First-principles data

formula	space group	theory	intraband plasma frequency [eV]	square root of the mean-square Fermi velocity [×10⁵ m/s]	product of electrical resistivity ρ and carrier mean free path λ [×10⁻¹⁶ Ω m²]	minimum unscreened plasma frequency [eV]	Drude plasma energy (maximum over directions) [eV]	product of resistivity and electron mean free path along the most favourable axis [×10⁻¹⁶ Ω m²]
BaPd3Ga2	P6/mmm	r2SCAN	4.70	8.74	21.6	2.40	7.39	9.47
Ti3IrN	Imma	r2SCAN	3.13	3.84	20.7	2.82	3.35	17.8
La4SnPS2	P2/m	r2SCAN+rVV10	3.05	5.52	29.7	3.00	3.14	29.1
Lu2ReC2	Pnma	r2SCAN	2.84	3.85	25.0	2.48	3.17	20.5
Mg2HfZn6	Immm	r2SCAN	5.66	7.87	12.9	4.83	6.87	8.62
V3GaCN	P-3m1	r2SCAN	2.14	1.94	23.1	1.00	2.53	17.0
Hf2TaAlB8	P6/mmm	r2SCAN	4.58	6.68	17.1	4.21	4.76	14.9
Ca8PdGa2	C2/m	r2SCAN	2.04	2.58	33.3	1.80	2.21	28.8